* Ti3Au (P4/mmm): SCAN electronic density of states near the Fermi level (within about 0.2 eV) 0.982 states/eV per atom, mean magnitude of the group velocity on the Fermi surface 2.057 10⁵ m/s
* tetragonal intermetallic ZnMnSn (P4/nmm): HSE (remark: not the ground state) electronic density of states near the Fermi level (within about 0.2 eV) 0.313 states/eV per atom, spin polarization P close to the Fermi level -18.86 %, shear modulus (VRH average) 32.68 GPa, Hill Young's modulus EH 82.78 GPa, elastic stiffness coefficient c11 103.0 GPa, elastic stiffness coefficient c12 26.17 GPa